Computed values

The reaction O-Ni(dmap)* + H2O → O-Ni(OH)* + Hdmap (co-reactant's ligand exchange; following O-H* + Ni(dmap)2 → O-Ni(dmap)* + Hdmap; the grafted Ni is bonded to one O of the surface; dmap = 1-dimethylamino-2-propoxo) on low-cristobalite SiO2(101) with 4.9 single silanol groups per square nanometre (1.63 nm² cell) was studied in r²SCAN+rVV10 (remark: the reference surface isn't in its lowest form; the reference surface relaxed to a lower form), where its transition-state interatomic distance of the H–O bond made in the reaction equals 1.17 Å, its transition-state interatomic distance of the Ni–O bond made in the reaction equals 2.02 Å, its transition-state interatomic distance of the O–H bond broken in the reaction equals 1.25 Å, its transition-state interatomic distance of the Ni–O bond broken in the reaction equals 2.06 Å, its transition-state interatomic distance of the Ni–N bond broken in the reaction equals 2.11 Å and its lower limit of the transition-state imaginary frequency equals 543 cm⁻¹.
Within r²SCAN+rVV10, the reaction OH* + H2O2 → OOH* + H2O (surface group's replacement) on OH-terminated β-Ga2O3(010) with 5.8 terminal OH/nm² plus 5.8 bridging OH/nm² (1.37 nm² cell) is found to have a transition-state interatomic distance of the H–O bond made in the reaction of 1.18 Å, a transition-state interatomic distance of the Ga–O bond made in the reaction of 2.14 Å, a transition-state interatomic distance of the O–H bond broken in the reaction of 1.28 Å, a transition-state interatomic distance of the Ga–O bond broken in the reaction of 2.02 Å and a lower limit of the transition-state imaginary frequency of 725 cm⁻¹.